Computed values

OH-terminated amorphous HfO2 (6.7 OH nm⁻²), reaction [C7H8N]* + HfCl4 → Cl* + [C7H8N]HfCl3 at a full inhibitor layer of p-toluidine (bound by toluidine + OH* → C7H8N* + H2O; 4.2 per nm²), slab cell with a surface area of 1.19 nm² by ωB97M-V//r²SCAN+rVV10 (remark: not checked against measurements; an unconfirmed saddle; one patch of a glass that a learned potential made) -> E_TS − E(separated reactants) 0.60 eV, activation energy E_a referenced to the adsorbed state 1.05 eV
OH-terminated amorphous SiO2 (4.1 OH nm⁻²), reaction [C8H17O3P]H* + Hf(NMe2)4 → [C8H17O3P]Hf(NMe2)3* + HNMe2 (Hf(NMe2)4 = tetrakis(dimethylamido)hafnium) at a full inhibitor layer of octylphosphonic acid (bound by OctPO3H2 + OH* → PC8H18O3* + H2O; 4.1 per nm²), less one molecule per cell,, lateral cell area 1.45 nm², under 10 Pa of gas by transition-state theory on rev-vdW-DF2//r²SCAN+rVV10 (remark: not checked against measurements; a higher saddle may lie on the way; an unconfirmed saddle; one patch of a glass that a learned potential made; the reference layer relaxed to a lower form; the separated products may be too high; the slab has a lower form; with estimated vibrations) -> log10 of the site-normalised net rate (s⁻¹) at 150 °C, parallel reactions not considered -0.5, log10 of the site-normalised net rate (s⁻¹) at 250 °C, parallel reactions not considered -1.0, log10 of the site-normalised net rate (s⁻¹) at 350 °C, parallel reactions not considered -1.3
clean TiN(100) surface, tricarbonyl(cycloheptatriene)molybdenum adsorbed on a full inhibitor layer of trimethoxy(propyl)silane (bound by Si(nPr)(OMe)3 → SiC5H13O2* + CH3O*; 1.7 per nm²), less one molecule per cell,, lateral cell area 1.78 nm², under 10 Pa of gas by transition-state theory on rev-vdW-DF2//r²SCAN+rVV10 (remark: not checked against measurements; with estimated vibrations) -> log10 θ_mol,eq (fractional, non-reactive) at 250 °C -2.4
Si0.5Ge0.5(100)-(2×1), with one Cl on each dimer atom, reaction Cl* + PH2(tBu) → PH(tBu)* + HCl (PH2(tBu) = (tert-butyl)phosphine), 1.22 nm² cell by ωB97M-V//r²SCAN+rVV10 (remark: not checked against measurements; one random arrangement of the alloy) -> net reaction energy with reactants and products at infinite separation 0.06 eV
clean Ru(0001), reaction Ru(EtCp)2 → C14H17Ru* + H* (by C-H scission; Ru(EtCp)2 = bis(ethylcyclopentadienyl)ruthenium) at a full inhibitor layer of benzenethiol (bound by PhSH → C6H5S* + ½ H2; 1.9 per nm²), less one molecule per cell,, slab cell with a surface area of 1.57 nm² by r²SCAN+rVV10 (remark: not checked against measurements; an unconfirmed saddle; the inhibitors move aside, over an unknown barrier) -> E_TS − E(separated reactants) -1.52 eV, activation energy E_a referenced to the adsorbed state 0.69 eV, TS energy on the inhibited surface relative to that on the uninhibited surface, each at its best site 0.77 eV
clean W(110), reaction [C4H9S]* + MoO2(acac)2 → acac* + [C4H9S]MoO2(acac) (MoO2(acac)2 = bis(acetylacetonato)dioxomolybdenum) at a full inhibitor layer of butanethiol (bound by BuSH → C4H9S* + ½ H2; 6.1 per nm²), slab cell with a surface area of 1.48 nm² by r²SCAN+rVV10 (remark: not checked against measurements; from a constrained structure, not a true saddle; its electronic state is in doubt) -> E_TS − E(separated reactants) 6.77 eV, activation energy E_a referenced to the adsorbed state 7.47 eV
H-capped silicon (100)-(2×1) surface, one H on each atom of the dimers, reaction Ru(acac)2(CO)2 → Ru(acac)(CO)2* + acac* (opening one of the surface's Si-Si bonds; Ru(acac)2(CO)2 = bis(acetylacetonato)dicarbonylruthenium), lateral cell area 2.36 nm², under 10 Pa of gas by transition-state theory on HSE06-D3(BJ)//r²SCAN+rVV10 (remark: r2SCAN+rVV10 missed its lab check on sticking probabilities; a higher saddle may lie on the way; a lower path may exist; other bonds change too; the product can fall back, so it assumes a further step that takes 1 s; the saddle may be that of another motion; with estimated vibrations) -> log10 of the site-normalised net rate (s⁻¹) at 150 °C, parallel reactions not considered -16.8, log10 of the site-normalised net rate (s⁻¹) at 250 °C, parallel reactions not considered -16.5, log10 of the site-normalised net rate (s⁻¹) at 350 °C, parallel reactions not considered -16.2, log10 of the site-normalised net rate (s⁻¹) at 450 °C, parallel reactions not considered -16.0
bare cubic TaN(100), distorted versus amorphous HfO2 with 6.7 OH per nm², initial uptake of tetrakis(dimethylamido)hafnium with no inhibitor, precursor at 10 Pa by transition-state theory on r²SCAN+rVV10 (no better than guessing on published processes) (remark: this method missed its lab check on sticking probabilities; first steps on ideal surfaces, not a film's selectivity; one patch of a glass that a learned potential made; this approach missed its lab check on selectivity; uptake on TaN(100) may be too high) -> decades of uptake selectivity, TaN(100) over HfO2, at 150 °C 0.0, decades of uptake selectivity, TaN(100) over HfO2, at 250 °C 0.0, decades of uptake selectivity, TaN(100) over HfO2, at 350 °C 0.0